Computed values

r2SCAN predicts that tetragonal TiNiPdAu intermetallic [I-4m2] has a colour CIELAB (L*) of 81, a colour CIELAB (a*) of 0.00, a colour CIELAB (b*) of -4 and a colour CIELAB (C*) of 4.
r2SCAN gives monoclinic calcium zinc silicide (Ca3Zn2Si4) [C2/m] a colour CIELAB (L*) of 71, a colour CIELAB (a*) of -5, a colour CIELAB (b*) of -1 and a colour CIELAB (C*) of 5.
r2SCAN predicts that BaAu2Sn [R-3m] has a colour CIELAB (L*) of 78, a colour CIELAB (a*) of 7, a colour CIELAB (b*) of 18 and a colour CIELAB (C*) of 20.
r2SCAN gives monoclinic Ba2Ag2Au intermetallic [C2/m] a colour CIELAB (L*) of 77, a colour CIELAB (a*) of 3, a colour CIELAB (b*) of 4 and a colour CIELAB (C*) of 5.
r2SCAN gives monoclinic La2PdGa2 intermetallic [C2/m] a colour CIELAB (L*) of 76, a colour CIELAB (a*) of -1, a colour CIELAB (b*) of 4 and a colour CIELAB (C*) of 4.
r2SCAN predicts that orthorhombic LaAu2Zn4 intermetallic [Cmmm] has a colour CIELAB (L*) of 83, a colour CIELAB (a*) of -2, a colour CIELAB (b*) of 0.00 and a colour CIELAB (C*) of 2.
r2SCAN predicts that monoclinic CaZn11Al intermetallic [C2/m] has a colour CIELAB (L*) of 89, a colour CIELAB (a*) of -1, a colour CIELAB (b*) of 0.00 and a colour CIELAB (C*) of 1.
r2SCAN predicts that PrNiGe2 [Cmcm] has a colour CIELAB (L*) of 74, a colour CIELAB (a*) of 1, a colour CIELAB (b*) of 0.00 and a colour CIELAB (C*) of 1.